When Fe7Co2 in P-3m1 is calculated with DFT (r2SCAN), the bulk modulus is 195 GPa.